{"formula": "monoclinic Cs₂ThCl₄IBr", "sg": "Cm, monoclinic", "xc": "HSE06", "calculated minimum direct band gap [eV]": 5.358}
{"formula": "tetragonal magnesium sulfide MgS", "sg": "P4/nmm, tetragonal", "xc": "HLE17", "calculated minimum direct band gap [eV]": 3.689}